Computed values

formula, symmetry, case, theory, remark, result
bixbyite In2O3, Ia-3, "Al on In's site next to Mo on In's site, charge +1, spin 1, on the In site with 6 O at a mean 2.18 Å and the In site with 6 O at a mean 2.19 Å, about C1 symmetry, nucleus: Al with 6 O at 1.94 to 2.15 Å, part of the defect, 3.3 Å from the atom with the most spin", r²SCAN on HSE06 geometries, the isotropic part lacks core polarization, isotropic hyperfine parameter a for ²⁷Al 13.4 MHz; axial part b of the aluminum-27 hyperfine interaction (A∥ = A_iso + 2b) 0.81 MHz
amorphous InGaZnO4 (cooled at 3 K/ps), -, "O atom (neighbours Zn at 1.96 Å (which has 4 O), Zn at 2.02 Å (4 O), Zn at 2.09 Å (4 O), In at 2.20 Å (6 O)), defect-free, quenched sample 7, 1 eV broadening, energy scale calibrated to ZnO's measured peak", r²SCAN with half a core hole, not checked against measurements; a learned potential made the glass, "cross section at the 1st of 4 maxima in the O K-edge NEXAFS spectrum 1.39 Mb; maximum cross-section σ_max of O K-edge absorption peak 2 of 4 1.03 Mb; maximum cross-section of the 3rd of 4 peaks in the O K-edge absorption spectrum 0.88 Mb; O K-edge NEXAFS peak height (absolute cross section, 4th of 4 peaks) 0.45 Mb"
ligand exchange in water (C4H13N3 + [Fe(H2O)6]³⁺ ⇌ [Fe(C4H14N3)(OH)(H2O)3]³⁺ + 2 H2O), -, "ligand, in any protonation state: diethylenetriamine", r²SCAN-D4/SMD//B3LYP-D4 with 12 explicit outer waters, the same calculation in ωB97M-V/SMD missed its lab check; the method's mean absolute error on like measurements is 2.9 log units, log10 K_assoc at T = 25 °C 14.8
"Mg_Si in Ti5Si3(0001) (Si/Ti-terminated, site depth 5.1 Å)", -, -, rev-vdW-DF2, "run without spin, though it may be magnetic", perpendicular height of magnesium measured from the outermost atoms of the clean surface -5.06 Å; off-center displacement of Mg 0.08 Å; minimum Mg–Ti interatomic distance 2.66 Å; minimum Mg–Si interatomic distance 2.87 Å; Bader net atomic charge Q(Mg) 1.24 e; maximum host-atom displacement Δr_max 0.19 Å
RhCl2 adsorbed on the Rh(100) surface, -, -, rev-vdW-DF2, -, "shortest rhodium-rhodium bond from adsorbate to surface 2.47 Å; shortest Cl-Rh distance (adsorbate Cl, surface Rh) 2.46 Å; max. Rh-Cl bond length (adsorbate) 2.32 Å"
quartz-type GeO2, -, "S_O defect, charge +1, spin 1/2, about C1 symmetry, nucleus: O with 2 Ge at 1.74 to 1.75 Å, 2.94 Å from the atom with the most spin", r²SCAN on HSE06 geometries, "a lower, rearranged state exists; in a test radical the isotropic part was over 25% off the all-electron value", ¹⁷O Fermi contact term -2.73 MHz; electron–nuclear dipolar coupling constant T for ¹⁷O (A∥ = A_iso + 2T) -5.04 MHz
rhombohedral BaTiO3, R3m, "Sb on Ti's site, with the pure elements as reservoirs", rev-vdW-DF2 with HSE06 band edges, not checked against measurements, energy of defect formation with the Fermi level at the gap centre 5.12 eV; favoured charge state with the Fermi energy at the middle of the band gap 1 e
a-GaZnO (Ga:Zn = 5:1), -, "102 O atoms, quenched structure 4, no defects", r²SCAN with semicore states, such values missed their lab check; a learned potential made the glass, mean absolute C_Q(¹⁷O) (all sites) 4.78 MHz; average absolute ¹⁷O NQCC (C_Q) across the 86 sites bonded to 3 metal cations 5.10 MHz; average absolute ¹⁷O NQCC (C_Q) across the 15 sites bonded to 4 metal cations 2.95 MHz
monoclinic HfO2, P21/c, "Al_Hf–S_O, charge 0, spin 1/2, on the O site with 3 Hf at a mean 2.08 Å, about C1 symmetry, nucleus: O with 1 Al at 2.09 Å, 2 Hf at 2.10 to 2.11 Å and 1 S at 2.28 Å, 2.28 Å from the atom with the most spin", HSE06, this charge is never the stable one, ¹⁷O Fermi contact term -75.9 MHz; electron–nuclear dipolar coupling constant T for ¹⁷O (A∥ = A_iso + 2T) -56.8 MHz; e²qQ/h for ¹⁷O -4.50 MHz; asymmetry parameter η 0.33; net unpaired spin inside the atomic Voronoi polyhedron 0.341 electrons; s contribution to the site's PAW-sphere spin magnetisation 0.011 electrons
a-InGaO (In:Ga = 3:1), -, "O atom (bonded to 2 In and 1 Ga; 3.40 Å from the defect) at an O vacancy (charge +2; the missing O was bonded to 2 In and 1 Ga; nearest metals Ga at 2.0 Å, In at 2.5 Å, In at 3.0 Å, In at 3.2 Å and Ga at 3.4 Å)", r²SCAN, "not checked against measurements; a learned potential made the glass; includes a lasting rearrangement of the glass; without the cell's charged background, about 0.2 eV higher per unit of positive charge; with the core hole its sign may differ", "O 1s binding energy shift in the initial-state approximation, relative to the O mean in the pristine film 0.12 eV; initial-state O 1s core-level binding energy shift relative to the same atom in the defect-free structure 0.13 eV"
H-terminated Si0.5Ge0.5(100)-(2×1) with one H per dimer atom, -, "reaction Si-H* + SiH2(NEt2)2 → Si-SiH2(NEt2)* + HNEt2 (ligand exchange on a hydrogen-ended surface), cell cross-section 1.22 nm² parallel to the surface", HSE06-D3(BJ)//r²SCAN+rVV10, not checked against measurements; one random arrangement of the alloy, adsorption energy of the reactant before it reacts (negative values mean binding) -0.82 eV; E_rxn (separated products vs. separated reactants) -0.18 eV
a-InGaO (In:Ga = 1:2), -, "Ga atom (bonded to 4 O; 3.35 Å from the defect) at interstitial H (charge +1; as a hydroxyl; nearest metals Ga at 2.3 Å, Ga at 2.7 Å, In at 2.7 Å, Ga at 2.8 Å and Ga at 2.9 Å)", r²SCAN, such values missed their lab check; a learned potential made the glass; includes a lasting rearrangement of the glass, C_Q(⁷¹Ga) -8.7 MHz; electric field gradient asymmetry parameter 0.49